Computed values

We ran r²SCAN on a C-for-Si substitution complexed with a Sn-for-Si substitution in quartz (silica) in P3_221, #154 (charge 0, C1 symmetry, local vibrational mode: the 4th highest of 5, in a phonon gap) (remark: the structure may be metastable in r2SCAN) and found that its highest single-atom kinetic energy fraction of the mode among 3 O neighbors at 1.39 Å from the defect C atom is 0.28, its modal KE fraction (nearby Si, maximum of 3 values) is 0.16, its mode kinetic energy fraction on the defect C is 0.16, its mode kinetic energy fraction on O at 1.39 Å from the defect C atom (2nd highest value among 3 such neighbors) is 0.14, its fractional contribution to the kinetic energy of the mode from one oxygen atom located 1.41 Å from the defect carbon is 0.10 and its fraction of the mode's kinetic energy on a nearby Si atom (2nd largest contribution among 3 such atoms) is 0.05. When Li on Zn's site next to Si on Ga's site in InGaZnO4 in P2/m (Ga and Zn ordered in rows, charge 0, C1 symmetry, local vibrational mode: the highest of 4) is calculated with r²SCAN, the mode kinetic energy fraction on the defect Si is 0.43, the proportion of the vibrational mode's kinetic energy carried by an O neighbour 1.64 Å away from the Si of the defect (greater share of 2 such neighbours) is 0.33 and the fraction of the mode's kinetic energy on an O atom 1.64 Å from the defect's Si (smaller fraction of 2 such atoms) is 0.19. We ran r²SCAN on substitutional Sb complexed with interstitial N in diamond cubic silicon in Fd-3m, #227 (charge 0, Cs symmetry, local vibrational mode: the highest of 3) and found that its mode kinetic energy fraction on the defect N is 0.80, its fraction of the mode's kinetic energy on a Si atom 1.71 Å from the defect's N atom is 0.09, its fraction of the mode's kinetic energy on a Si atom 1.74 Å from the defect's N atom is 0.09, its fraction of the mode's kinetic energy on a Si atom 1.79 Å from the defect's N atom is 0.03 and its angle between ⟨111⟩ and the displacement of the defect N atom is 5 deg. When a C self-interstitial complexed with interstitial O in 4H-silicon carbide in P6_3mc, #186 (4H polytype, charge +2, Cs symmetry, local vibrational mode: the 6th highest of 6 found about its light atoms, in a phonon gap) is calculated with r²SCAN (remark: further local modes may be missing), the mode kinetic energy fraction on the defect O is 0.29, the fraction of the mode's kinetic energy on a Si atom 1.74 Å from the defect's O atom is 0.22, the fraction of the mode's kinetic energy on a Si atom 1.67 Å from the defect's O atom is 0.06, the fraction of the mode's kinetic energy on one C atom 1.43 Å from the defect C atom is 0.05 and the inclination to the c axis of the motion of the oxygen atom in the defect is 74 deg. We ran r²SCAN on Mg on Si's site next to P on Si's site in β-Si3N4 in P63/m (charge -1, C1 symmetry, local vibrational mode: the 3rd highest of 4 found about its light atoms, in a phonon gap) (remark: further local modes may be missing) and found that its fractional contribution to the kinetic energy of the mode from one nitrogen atom located 1.68 Å from the defect phosphorus is 0.26, its fractional contribution to the kinetic energy of the mode from one nitrogen atom located 1.57 Å from the defect phosphorus is 0.21, its mode kinetic energy fraction on the defect P is 0.14, its fraction of the mode's kinetic energy on a nearby Si atom (larger contribution of 2 such atoms) is 0.05, its fractional contribution to the kinetic energy of the mode from one nitrogen atom located 1.67 Å from the defect phosphorus is 0.03 and its modal KE fraction (nearby Si, lower value of 2) is 0.02. We ran r²SCAN on a Ca-for-Ga substitution complexed with a Li-for-Ga substitution in wurtzite gallium nitride (charge -2, Cs symmetry, local vibrational mode: the highest of 5 found about its light atoms, mainly a stretch of N-Li, in a phonon gap) (remark: the defect has a further local mode, which wasn't calculated; further local modes may be missing) and found that its fractional contribution to the kinetic energy of the mode from one nitrogen atom located 2.02 Å from the defect lithium is 0.42, its proportion of the vibrational mode's kinetic energy carried by an N neighbour 1.99 Å away from the Li of the defect (greater share of 2 such neighbours) is 0.11, its mode kinetic energy fraction on the defect Li is 0.11, its fraction of the mode's kinetic energy on an N atom 1.99 Å from the defect's Li (smaller fraction of 2 such atoms) is 0.09 and its fractional contribution to the kinetic energy of the mode from one nitrogen atom located 2.04 Å from the defect lithium is 0.05. When a Si-for-Hf substitution complexed with interstitial H in baddeleyite-type hafnium oxide (charge -1, C1 symmetry, local vibrational mode: the 2nd highest of 6, a bend or wag of H across its bond to Si) is calculated with r²SCAN, the mode kinetic energy fraction on the defect H is 0.53, the fractional contribution to the kinetic energy of the mode from one oxygen atom located 1.63 Å from the defect silicon is 0.21, the fractional contribution to the kinetic energy of the mode from one oxygen atom located 1.64 Å from the defect silicon is 0.12 and the mode kinetic energy fraction on the defect Si is 0.09. We ran r²SCAN on a Ge-for-Al substitution complexed with interstitial H in alpha-alumina in R-3c, #167 (charge -2, C3 symmetry, local vibrational mode: the 2nd highest of 2, a bend or wag of H across its bonds to Ge and Al, 2-fold degenerate) and found that its mode kinetic energy fraction on the defect H is 0.93.